ωB97M-V//ωB97X-D3(BJ) gives gaseous VCl3(NiPr2) (name: trichloro(diisopropylamido)vanadium) a V 3d share of the extra electron's orbital in the relaxed anion of 57 %, a N 2p share of the extra electron's orbital in the relaxed anion of 22 %, a Cl 3p share of the extra electron's orbital in the relaxed anion of 14 % and a root-mean-square radius of the extra electron's orbital in the relaxed anion of 1.6 Å.
ωB97M-V//ωB97X-D3(BJ) gives gaseous V(NCO)4 (name: tetrakis(isocyanato)vanadium) a V 3d share of the extra electron's orbital in the relaxed anion of 67 %, a N 2p share of the extra electron's orbital in the relaxed anion of 15 %, a O 2p share of the extra electron's orbital in the relaxed anion of 9 %, a C 2p share of the extra electron's orbital in the relaxed anion of 7 % and a root-mean-square radius of the extra electron's orbital in the relaxed anion of 1.8 Å.